Computed values

| compound | symmetry | case | method | remark | result |
|---|---|---|---|---|---|
| F6 Nb1 Zn1 | R-3, no. 148 | (11-20) facet, 10.5 Å thick film | MVS | doubtful: the gap is so narrow that the bands may be crossed or inverted | computed electronic band gap 0.07 eV |
| Ag2PdF4 | - | (010) film, about 9 Å thick (on the ordered crystal's own axes), with Cl for the outermost F | HSE06 | - | computed electronic band gap 2.98 eV |
| Ba2SrReO6 | C2/m | neutral Ba vacancy, 30-atom cell | PBEsol | - | mean density of states in a window of roughly ±0.4 eV centred on EF 0.359 states/eV per atom |
| Ag1 Fe2 Pd8 | C2/m, no. 12 | (100) facet, 19.8 Å thick film | HSE06 | doubtful: the result may have an error that comes from the set-up or the analysis | largest on-site spin moment 3.823 μB |
| Ba2 Co1 N2 | - | thin (001)-oriented layer, approximately 13 Å thick, indexed in the ordered unit cell, with P on the outermost N sites | HSE06 | doubtful | electron affinity 1.01 eV |
| Ag7 Cu3 | P4/mmm, no. 123 | (101) facet, 8.5 Å thick film | r2SCAN+SOC | - | E_vac − EF 4.22 eV |
| Mo1 O6 Y3 | R-3, no. 148 | vanadium at the molybdenum position (site 2 of 2), on 1 of 4 sublattice sites | PBEsol | - | computed widest band gap in the vicinity of the Fermi level 0.807 eV; computed ε(lowest unoccupied) − ε(highest occupied) 0.000 eV |
| Ag1 Bi3 Br2 O4 | Amm2, no. 38 | (110) facet, 5.9 Å thick film | HSE12 | - | valence band maximum below the vacuum level 6.06 eV |
| As1 Ni2 | Fm-3m, no. 225 | (111) facet, 6.2 Å thick film | r2SCAN | - | surface energy per unit area 0.58 J m-2 |
| Ag5 Ba3 | - | thin (110)-oriented layer, approx. thickness 9 Å, La instead of the outermost Ba | HSE06 | - | mean density of states in a window of roughly ±0.2 eV centred on EF 0.547 states/eV per atom |
| CdI3 | C2 | Cl substituting for I (site 2 of 4), 1 in 36 | r2SCAN | - | ΔE_sub 0.24 eV |
| Hf2 Se6 Ti1 | P-31m, no. 162 | two-dimensional (2D) nanosheet, 1L | r2SCAN+rVV10 | - | computed direct gap Eg,dir 0.865 eV |